Computed values

amorphous In-Ga-Zn oxide (In:Ga:Zn = 4:1:1), H atom (of a hydroxyl; nearest O at 0.976 and 1.97 Å; its O has In at 2.09 Å (which has 6 O), In at 2.19 Å (5 O)) at interstitial H (charge +1; as a hydroxyl; nearest metals Zn at 2.5 Å, In at 2.6 Å, In at 2.6 Å, In at 3.3 Å and Zn at 3.4 Å) by r2SCAN (remark: such values missed their lab check, which had only other elements; a learned potential made the glass) → quadrupole coupling C_Q of ²H 0.261 MHz, field-gradient asymmetry η 0.07